First-principles data

Task: estimate the DFT (LDA) result for a neutral C$_{i}$ center in Ba$_{2}$Au$_{3}$Si [Pmm2] (24-atom simulation cell, with respect to the elemental phases) (remark: doubtful: it includes the strain energy of another functional's geometry).
Answer: formation energy E$_{f}$ 0.61 eV

Q: What does MACE-MPA-0 (machine-learned potential) give for a neutral V$_{Zn}$ center (site 1 of 2) in K$_{2}$Zn$_{3}$O$_{4}$ [C2/c] (36-atom simulation cell, with respect to the elemental phases)?
A: The formation energy E$_{f}$ is 3.11 eV.

Q: What does HSE06+D3(BJ) give for a neutral W-on-Nb antisite in TaNb2WS8 [Imm2] (24-atom cell, from the pure elements) (remark: doubtful: it includes the strain energy of another functional's geometry)?
A: The formation energy E$_{f}$ is 0.82 eV.

Q: What does PET-OMAD-S (machine-learned potential) give for a neutral V$_{Si}$ center (next to 1 Ge, 1 Si and 2 Sn) in Sn$_{3}$Ge$_{3}$Si [Cm] (42-atom simulation cell, with respect to the elemental phases) (remark: doubtful: a label or description may not fit the structure that was computed)?
A: The formation energy E$_{f}$ is 1.13 eV.

Task: estimate the DFT-r2SCAN result for a neutral Ca$_{i}$ center in Ca$_{2}$Ag$_{4}$Al$_{5}$ [Fmmm] (33-atom simulation cell, with respect to the elemental phases).
Answer: formation energy E$_{f}$ 0.72 eV

Q: What does DFT-HSE06 give for a neutral V$_{O}$ center (next to 1 Bi, 1 In and 1 Ru) in RuIn$_{2}$BiO$_{8}$ [Cmmm] (24-atom simulation cell, with respect to the elemental phases) (remark: doubtful: it includes the strain energy of another functional's geometry)?
A: The formation energy E$_{f}$ is 1.54 eV.

Q: What does rev-vdW-DF2 give for a neutral V$_{Sn}$ center in Rh$_{2}$PtSn [P4/mmm] (32-atom simulation cell, with respect to the elemental phases) (remark: doubtful: it includes the strain energy of another functional's geometry)?
A: The formation energy E$_{f}$ is 2.51 eV.

Q: What does MACE-MPA-0 (machine-learned potential) give for a neutral O$_{i}$ center in In$_{2}$GaP$_{3}$ [Pmn2$_{1}$] (24-atom simulation cell, with respect to the elemental phases)?
A: The formation energy E$_{f}$ is -1.58 eV.

Q: What does DFT-HSE06 give for a neutral V$_{O}$ center (site 2 of 3) in RhPO$_{5}$ [C2/c] (28-atom simulation cell, with respect to the elemental phases) (remark: doubtful: it includes the strain energy of another functional's geometry)?
A: The formation energy E$_{f}$ is 0.30 eV.

Task: estimate the DFT-PBEsol result for a neutral In$_{Zn}$ center in Rh$_{2}$ZnIn$_{5}$ [P4$_{2}$/m] (32-atom simulation cell, with respect to the elemental phases).
Answer: formation energy E$_{f}$ -0.01 eV

Task: estimate the DFT-r2SCAN result for a neutral Mg vacancy (7-fold site) in CaMg2AsSb [P3m1] (45-atom cell, from the pure elements).
Answer: formation energy E$_{f}$ 2.80 eV

Task: estimate the DFT-HSE06 result for a neutral Ta$_{Ir}$ center (next to 12 Ir) in TaIr$_{7}$ [Fm$\bar{3}$m] (32-atom supercell, Ta-rich conditions) (remark: doubtful: it includes the strain energy of another functional's geometry).
Answer: formation energy E$_{f}$ -3.53 eV

Task: estimate the PET-MAD-S 1.6 (machine-learned potential) result for a neutral P$_{In}$ center (site 2 of 4) in In$_{4}$AlPSb$_{4}$ [R3m] (30-atom simulation cell, with respect to the elemental phases).
Answer: formation energy E$_{f}$ 2.51 eV

Q: What does DFT-PBEsol give for a neutral Se vacancy (site 6 of 7) in GeGa4Se7 [Pc] (48-atom cell, from the pure elements)?
A: The formation energy E$_{f}$ is 1.75 eV.

Q: What does DFT-PBEsol give for a neutral Bi$_{Cu}$ center in Pd$_{9}$Cu$_{2}$Bi [P4/mmm] (24-atom simulation cell, with respect to the elemental phases)?
A: The formation energy E$_{f}$ is -0.59 eV.

Q: What does DFT-r2SCAN give for a neutral V$_{Ba}$ center in BaZrIr [P4/nmm] (24-atom simulation cell, with respect to the elemental phases)?
A: The formation energy E$_{f}$ is 1.44 eV.

Q: What does DFT-HSE06 give for a neutral La$_{Al}$ center in LaZnAl$_{2}$Si [I4mm] (25-atom simulation cell, with respect to the elemental phases) (remark: doubtful: it includes the strain energy of another functional's geometry)?
A: The formation energy E$_{f}$ is 1.85 eV.

Q: What does DFT-r2SCAN give for a neutral N$_{i}$ center in Hf$_{4}$ZrC$_{4}$N [R3m] (40-atom simulation cell, with respect to the elemental phases)?
A: The formation energy E$_{f}$ is 2.38 eV.

Task: estimate the r2SCAN+rVV10 result for a neutral C$_{N}$ center in CsNiC$_{2}$N$_{2}$Br [I4/mmm] (28-atom simulation cell, with respect to the elemental phases).
Answer: formation energy E$_{f}$ 3.48 eV

Task: estimate the DFT-r2SCAN result for a neutral V$_{Au}$ center (site 2 of 2) in Pd$_{12}$Au$_{3}$Bi [P4/mmm] (32-atom simulation cell, with respect to the elemental phases).
Answer: formation energy E$_{f}$ 1.59 eV

Q: What does DFT-PBEsol give for a neutral V$_{Ga}$ center (site 2 of 4) in ordered Ga$_{0.7}$Al$_{0.3}$ [P$\bar{1}$] (30-atom supercell, Ga-rich conditions)?
A: The formation energy E$_{f}$ is 0.28 eV.

Task: estimate the PET-OMat-S (machine-learned potential) result for a neutral V$_{Si}$ center in MgScAu$_{2}$Si$_{2}$ [P$\bar{6}$m2] (24-atom simulation cell, with respect to the elemental phases).
Answer: formation energy E$_{f}$ 1.43 eV

Task: estimate the DFT-PBEsol result for a neutral Fe vacancy (site 1 of 3) in Fe7B3 [P63mc] (40-atom cell, Fe-rich).
Answer: formation energy E$_{f}$ 2.50 eV

Task: estimate the DFT-r2SCAN result for a neutral V$_{Se}$ center (site 1 of 4) in a sheet of ordered In$_{0.875}$Ga$_{0.125}$Se (32-atom simulation cell, with respect to the elemental phases).
Answer: formation energy E$_{f}$ 2.91 eV

Task: estimate the DFT-PBEsol result for a neutral Co$_{P}$ center in CoPSe [P2$_{1}$3] (48-atom simulation cell, with respect to the elemental phases).
Answer: formation energy E$_{f}$ 3.18 eV

Q: What does DFT-r2SCAN give for a neutral B$_{i}$ center in La$_{3}$Fe$_{2}$Cu$_{2}$Si$_{4}$ [Immm] (33-atom simulation cell, with respect to the elemental phases)?
A: The formation energy E$_{f}$ is 1.59 eV.

Q: What does PET-OMat-S (machine-learned potential) give for a neutral Zr$_{Hf}$ center in Hf$_{2}$Zr$_{5}$NbN$_{8}$ [P2/m] (32-atom simulation cell, with respect to the elemental phases)?
A: The formation energy E$_{f}$ is 0.02 eV.

Task: estimate the DFT-r2SCAN result for a neutral V$_{Se}$ center in Zn$_{6}$S$_{3}$Se$_{2}$Te [C222] (24-atom simulation cell, with respect to the elemental phases).
Answer: formation energy E$_{f}$ 3.83 eV

Q: What does OFR2 give for a neutral V$_{Rh}$ center in Hf$_{3}$Rh$_{2}$NiInAl$_{2}$ [Cm] (27-atom simulation cell, with respect to the elemental phases) (remark: doubtful: it includes the strain energy of another functional's geometry)?
A: The formation energy E$_{f}$ is 3.14 eV.

Task: estimate the SOGGA result for a neutral Cu$_{Pt}$ center in PtAu$_{2}$Cu$_{3}$ [C2/m] (36-atom simulation cell, with respect to the elemental phases) (remark: doubtful: it includes the strain energy of another functional's geometry).
Answer: formation energy E$_{f}$ 0.44 eV

Q: What does DFT-r2SCAN give for a neutral V$_{Nb}$ center in Ba$_{3}$Nb$_{2}$TiO$_{9}$ [P$\bar{3}$m1] (30-atom simulation cell, with respect to the elemental phases)?
A: The formation energy E$_{f}$ is 5.85 eV.

Q: What does DFT-PBEsol give for a neutral Ti-on-Sr antisite in Sr4TaTi3O12 [Im-3m] (40-atom cell, from the pure elements)?
A: The formation energy E$_{f}$ is 5.91 eV.